DFT results

Calculations on the reaction B-O + H2 → B-H + H-O of one molecule with one B-O bond in borosilicate glass (BSG) with 4 B atoms per 15 Si atoms (Si30B8O72 cell) (attack at the B of one BO3 unit, 1.38 Å bond picked for low final-state energy, leaving O shared by 2 B with a bridging angle of 130°) with r2SCAN on r2SCAN+rVV10 geometries (remark: barely checked against measurements; the glass is a bond-switching model; probably about 0.2 eV too low, to judge by coupled cluster on molecules) yield a barrier height ΔE‡ relative to the infinitely separated molecule and glass of 1.97 eV and a barrier height from the molecule's lowest-energy configuration adjacent to the bond of 2.00 eV. Calculations on the etch step (*O)3SiBr + HF(g) + H2O(g) → (*O)2SiBrF + *OH + H2O(g) (HF breaking the Si-O back bond, with H2O as the proton's relay) on α-cristobalite SiO2(101) surface with 4.9 single silanols/nm² (cell area 1.63 nm²) with RPBE//r2SCAN+rVV10 (remark: r2SCAN+rVV10 missed its lab check on barriers) yield a relative TS energy (separated reactants = 0) of 1.03 eV.